First-principles data

Rh(CH2CHCH2)3 adsorbed on Rh(111) already carrying 3.8 NH adsorbates per square nanometre, surface cell area 1.57 nm²
functional: rev-vdW-DF2
shortest adsorbate-surface Rh-Rh bond length: 2.99 Å
d(Rh–H) in the adsorbate: 1.82 Å